ZrSiO4 (space group Cmmm), at 5 GPa; DFT (PBEsol); hole effective mass m_h* harmonically averaged over directions: 1.633 m0